Computed values

With LDA on r2SCAN+rVV10 geometries, we obtain for a free-standing (001) film of 6 cation layers cut from polar orthorhombic (Pca21) ZrO2 (polar axis c, with 2 H2O taken up on each face per 27 Å² cell, faces named by its polarization as cut) (remark: not checked against measurements; the film left that phase as it relaxed, and what it became depends on the search; sensitive to the arrangement of H) a vacuum level difference between the polar faces (positive minus negative) of -0.35 eV.
With ωB97M-V//ωB97X-D3(BJ), we obtain for the unimolecular decomposition HCS⁻ → H⁻ + CS in vacuum (remark: not checked against measurements) a dissociation energy (T = 0 K) of 2.29 eV.
With r2SCAN on HSE06 geometries, we obtain for Ga on the Zn site neighboring a missing Zn atom (Ga_Zn–v_Zn) in wurtzite ZnO (charge 0, spin 1/2, about C1 symmetry, nucleus: Zn with 4 O at 1.97 to 1.98 Å, 3.55 Å from the atom with the most spin) an eQV_zz/h (⁶⁷Zn) of -0.59 MHz and a Voronoi atomic spin population ρ of 0.001 electrons.
With DFT (PBEsol), we obtain for a (110) superlattice of rock-salt MgO and BeO (7 and 1 cation planes in turn, stress-free, space group Pm, pseudocubic axes a ≤ b, single domain at 0 K and fixed strain) (remark: not checked against measurements; r2SCAN+rVV10 misses the rise in permittivity seen in real (Be,Mg)O films) a dielectric constant perpendicular to the layers from a finite difference between ±1 MV/cm of 9.45, a field-induced out-of-plane polarization at 1 MV/cm of 0.75 μC cm⁻² and an energy stored per unit volume at 1 MV/cm along the layer normal of 0.37 J/cm³.
Calculations on a Hf atom (bonded to 4 Cl, and to O of the surface) of intact adsorbed HfCl4 on O(2×2)/Ru(0001) surface with hcp-site O at 1/4 ML coverage (adsorbed at an areal density of 0.99/nm²) with RPBE ΔSCF on r2SCAN+rVV10 geometries (remark: its lab check passed, but had no case like this; its calibration, in a metal, may not carry over; less sure for a transition metal in a compound) yield an EB(Hf 4f7/2) (EF = 0, calibrated to one experimental line) of 16.04 eV.
Calculations on the reaction Co(iPr-amd)2* → Co(CH3CH(CH2)NC(CH3)NCH(CH3)CH3)(iPr-amd)* + H* on Al/Co-terminated CoAl(110) (iPr-amd: N,N'-diisopropylacetamidinate) with RPBE//rev-vdW-DF2 (remark: the program warned about an electronic state; may be bound too weakly, as this method favours another spin; the reactant is unbound in this method, so this means little) yield an activation energy from the adsorbed reactant of 1.42 eV.
Calculations on solid Cr(hfac)3 (molecular crystal, space group P21/c, Z = 4 in the primitive cell) with rev-vdW-DF2 (remark: this method missed its lab check on differences between like compounds; this functional's sublimation energies depend on the pseudopotentials) yield a sublimation energy excluding zero-point and thermal contributions of 121.6 kJ mol⁻¹, an enthalpy of sublimation at 298 K, estimated as the static sublimation energy minus 2RT of 116.6 kJ mol⁻¹, a negative of the intermolecular contribution to the lattice energy (−U_inter) of 128.1 kJ mol⁻¹ and a single-molecule energy change on optimisation in vacuo from the solid-state geometry of -6.5 kJ mol⁻¹.
Calculations on B on Si's site next to interstitial O in 4H-SiC (P63mc) (4H polytype, charge -1, on the Si site with 4 C at 1.89 to 1.90 Å) with DFT (r2SCAN) yield a mean Bader charge on 2 C atoms at 3.2 Å from the defect centre of -2.71 e and a mean Bader charge on 2 Si atoms at 3.4 Å from the defect centre of 2.73 e.
With r2SCAN+rVV10, we obtain for Ca-Ti co-doped h-BN-like AlN (8.33% Ca, 8.33% Ti of cation sites), constrained to be planar (fully relaxed, single Al40Ca4Ti4N48 SQS) a V per cation of 20.68 Å³ and a c/a lattice parameter ratio of 1.258.
With PBE0-D3(BJ)//ωB97X-D3(BJ), we obtain for the gas-phase dissociative ionization e⁻ + ZrMeF2 → ZrMeF⁺ + F + 2 e⁻ (remark: not checked against measurements) a thermodynamic threshold energy at 0 K of 13.45 eV.
Calculations on a Zn atom (bonded to 4 O; 2.41 Å from the defect) at interstitial H (charge +1; as a hydroxyl; nearest metals Zn at 2.2 Å, Zn at 2.4 Å, Zn at 2.4 Å, Ga at 2.6 Å and Zn at 2.8 Å) in In-Ga-Zn oxide (amorphous, 1:3:6 metal atomic ratio) with LAK on r2SCAN geometries (remark: such values missed their lab check; a learned potential made the glass; includes a lasting rearrangement of the glass) yield a ⁶⁷Zn quadrupolar coupling constant C_Q of 15.0 MHz.
With RPBE//rev-vdW-DF2, we obtain for the elementary step C2* → 2C* on RhAl(110) terminated by both Al and Rh (remark: not checked against measurements) a reaction energy with each species adsorbed separately of 2.24 eV.
With transition-state theory on ωB97M(2)//PBE0-D3(BJ), we obtain for the gas-phase reaction Hf(NHEt)(NMe2)3 → HfH(NMe2)3 + HN=CHMe (remark: not checked against measurements; the saddle lies below the separated products) a log10 of the high-pressure-limit unimolecular rate constant k∞ in s⁻¹ at 200 °C of -5.4, a log10 of the high-pressure-limit unimolecular rate constant k∞ in s⁻¹ at 300 °C of -2.2 and a log10 of the high-pressure-limit unimolecular rate constant k∞ in s⁻¹ at 400 °C of 0.0.
Calculations on HCN adsorbed on Al-terminated theta-CuAl2(001) with rev-vdW-DF2 (remark: the surface itself rearranges) yield a d_min(C–Al), adsorbate C to surface Al of 2.01 Å, a d_min(N–Al), adsorbate N to surface Al of 1.84 Å, a C–H bond length in the adsorbate of 1.10 Å and a C–N bond length in the adsorbate of 1.46 Å.
Calculations on S at a subsurface interstitial site of Rh(111) (S coverage of 1.8 atoms/nm², most favorable site at most 2.15 Å beneath the surface) with BEEF-vdW on rescaled rev-vdW-DF2 geometries (remark: the same calculation in rev-vdW-DF2 missed its lab check on pure metals; a host atom moved far off its site) yield an absorption energy (S referenced to gas-phase H2S − H2, negative = exothermic) of 0.09 eV and a relative energy (on-surface sulfur taken as zero) of 2.23 eV.
With PBE0-D3(BJ) on r2SCAN+rVV10 geometries, we obtain for one CO molecule in non-crystalline SiOCN with 11 atom % H (represented by Si40O40N18C10H14) (lowest-energy site in one cell, centered 3.05 Å from the nearest atom of the pristine glass, shortest contact C–H 2.34 Å) (remark: not checked against measurements; the glass is a bond-switching model; for the intact gas, which may also react with the glass) an E_sol (vs. free gas, < 0 if bound) of -0.40 eV.
Calculations on the wet-etch step in which aqueous OH⁻ cleaves Si(OH)3-H at the Si-H bond (microsolvated by 3 extra waters, 1 mol/L etchant, associative route) with ωB97M-V/SMD//B3LYP-D4 (remark: this method missed its lab check; the change with temperature is unreliable) yield a largest free energy barrier at 80 °C measured from the reactants or any preceding minimum of 52.1 kJ mol⁻¹ and a log10 of the Eyring rate constant per bond (s⁻¹) at 80 °C and 1 M etchant of 5.2.
Calculations on an O atom (bonded to 1 Ga and 3 Zn; 3.86 Å from the defect) at an O vacancy holding two H (charge +2; as one H on metal and a hydroxyl; the missing O was bonded to 2 Ga and 1 Zn; nearest metals Ga at 1.8 Å, Ga at 1.9 Å, Zn at 2.3 Å, Zn at 2.7 Å and Zn at 3.6 Å) in non-crystalline Ga-Zn oxide of metal composition Ga:Zn = 1:2 with LAK on r2SCAN geometries (remark: such values missed their lab check; a learned potential made the glass) yield a ¹⁷O NMR quadrupolar coupling parameter C_Q of 3.41 MHz.
Calculations on an interstitially incorporated H2 molecule in amorphous indium-zinc oxide (In:Zn molar ratio of 1:2) (EF at the conduction band minimum, H2 gas reservoir, average for sites adjoining voids) with DD-PBE0 (remark: a learned potential made the glass; not checked against measurements) yield a ΔEf of undissociated H2 in the 0 charge state of 0.37 eV.
With transition-state theory on HSE06-D3(BJ)//r2SCAN+rVV10, we obtain for the reaction [C4H9S]* + Hf(MeCp)2Me(OMe) → Me* + [C4H9S]Hf(MeCp)2(OMe) (Hf(MeCp)2Me(OMe) = methoxo(methyl)bis(methylcyclopentadienyl)hafnium) at a full inhibitor layer of butanethiol (bound by BuSH + OH* → C4H9S* + H2O; 3.3 per nm²), less one molecule per cell, on amorphous HfO2 with 6.7 OH/nm² (supercell area 1.19 nm², p_gas = 10 Pa) (remark: not checked against measurements; one patch of a glass that a learned potential made; with estimated vibrations) a log10 of the net rate per site in s⁻¹ at 150 °C, ignoring competing reactions of -16.4, a log10 of the net rate per site in s⁻¹ at 250 °C, ignoring competing reactions of -12.5 and a log10 of the net rate per site in s⁻¹ at 350 °C, ignoring competing reactions of -9.9.
Calculations on the second transition state in the aqueous cleavage of the Ge-Ge bond of GeH(GeH3)2-GeH3 (a cluster model of germanium) by water (3 further explicit waters, in pure water, direct path with no adduct; at this point: H transfer) with ωB97M-V/SMD//B3LYP-D4 yield a central Ge atomic charge (IAO) of 0.53 e and an IAO partial charge of the leaving germanium atom of -0.36 e.
With DFT (r2SCAN), we obtain for interstitial H at the coincidence interface of Si-terminated CoSi2(111) with β-Si3N4(0001) (most stable site, solute coverage 1 atom per 0.49 nm², 4:1 coincidence cell, 0° rotation, Si3N4 strained -1.2% and -1.2%) (remark: an idealized interface, with no sites tried inside the Si3N4) a nearest Co neighbour distance from the H solute of 1.48 Å, a net Bader charge of the H solute of -0.20 e and a V_Voronoi of the H solute of 11.2 Å³.
Calculations on the F-43m phase of InAs with Mg-for-In substitution at 6.25% of the In positions (doping level 1.1×10²¹ cm⁻³) (non-SOC calculation, ordered array of charge-neutral dopants, undoped r2SCAN+rVV10 cell parameters) with TASK on r2SCAN geometries (remark: the same calculation in HSE06 missed its lab check) yield a computed shift in bandgap energy from the undoped to the doped crystal (host-like band edges) of 0.191 eV.
With ωB97M-V/C-PCM//B3LYP-D4, we obtain for the aqueous cleavage of the Hf-O bond of Hf(OH)3-OY(OH)2(H2O) (a cluster model of doped or mixed HfO2) by F⁻ (with 3 extra explicit water molecules and 1 M etchant, route where the new group first attaches to the metal) (remark: this method missed its lab check; the change with temperature is unreliable; the metal has fewer neighbors than in many solids, so may react far more easily than its film; the metal may hold too few waters; ωB97M-V's barriers on metals are below measured ones; forms with a further bridge, which can be much lower, were left out) a log10 of the Eyring rate constant per bond (s⁻¹) at 80 °C and 1 M etchant of 3.1.
Calculations on the gas-phase silylation reaction Ta(CH3)3Cl2 + SiH4 → Ta(SiH3)(CH3)2Cl2 + CH4 with r2SCAN-D4//ωB97X-D3(BJ) (remark: not checked against measurements) yield an enthalpy of reaction at 298 K of -8.2 kJ mol⁻¹.
Calculations on the reaction O-SiH2(NHtBu)* + H2O → O-SiH2(OH)* + tBuNH2 (co-reactant's ligand exchange; following O-H* + SiH2(NHtBu)2 → O-SiH2(NHtBu)* + tBuNH2; the grafted Si is bonded to one O of the surface) on amorphous SiO2 with 4.1 OH/nm² (surface cell area 1.45 nm²) with ωB97M-V//r2SCAN+rVV10 with a CCSD(T) cluster correction (remark: not checked against measurements; one patch of a glass that a learned potential made; the by-product is still bonded) yield an energy of the adsorbed products relative to the separated reactants, before desorption of -0.34 eV and a product desorption energy of 0.13 eV.
Calculations on a Zn atom (bonded to 4 O at 1.91 to 2.09 Å) in amorphous InGaZnO4 of low density (5.24 g/cm³) (defect-free, quenched sample 4) with r2SCAN with semicore states (remark: such values missed their lab check; a learned potential made the glass) yield a ⁶⁷Zn quadrupolar coupling constant C_Q of 17.9 MHz.
Calculations on the aqueous cleavage of the Si-C bond of Si(OH)3-C≡CH (a cluster model of a low-k film, as made or after a plasma) by HF2⁻ (3 further explicit waters, etchant at 1 mol/L, associative path) with ωB97M-V/C-PCM//B3LYP-D4 (remark: this method missed its lab check; B3LYP-D4 and ωB97M-V disagree, so the saddle may be misplaced) yield a largest free energy barrier at 25 °C measured from the reactants or any preceding minimum of 58.3 kJ mol⁻¹ and a log10 of the Eyring rate constant per bond (s⁻¹) at 25 °C and 1 M etchant of 2.6.
With rev-vdW-DF2//r2SCAN+rVV10, we obtain for the reaction F* + MoCl5 → Cl* + MoFCl4 on amorphous Si3N4 with 4.3 F and 4.3 NH per nm² (1.16 nm² cell) (remark: r2SCAN+rVV10 missed its lab check on barriers; a lower path may exist; its edge-sharing tetrahedra may be unusually reactive; one patch of a glass that a learned potential made; the slab has a lower form) an activation energy from the adsorbed state of 1.39 eV and a TS energy relative to separated reactants of 0.57 eV.
With ωB97X-D3(BJ), we obtain for gaseous SiBr4 (name: silicon tetrabromide) a Si Hirshfeld charge of 0.25 e and a Hirshfeld charge per Br atom of -0.06 e.
Calculations on an ordered monolayer of the alcohol C12H26O (R-OH → RO* + H*, R = dodecyl, H* on a surface anion) on clean Cu2O(111) surface with rev-vdW-DF2 (remark: this kind of calculation missed its lab check; a non-stoichiometric surface may be more stable; at one density or more, not every molecule is bonded to the surface; at one density or more, protons moved, so the layer isn't quite the equation's product; at one density or more, includes a rearrangement of the surface) yield a most favorable packing density by energy per molecule (3.23 or 4.84) of 3.23 molecules/nm².
Calculations on the Ti self-interstitial (Ti_i) in titanium silicide Ti5Si3 (P63/mcm, no. 193) with DFT (r2SCAN) (remark: this method missed its lab check on diffusion in compounds; its lowest form is Ti on Si's site plus Si interstitial; a lower path may exist; uses lower magnetic states in which it wasn't relaxed) yield an Em in the basal plane of 2.71 eV, a Q⊥c (formation plus migration), stoichiometric crystal at 300 °C of 5.45 eV and a basal-plane migration barrier relative to the lowest metastable state on the path of 2.50 eV.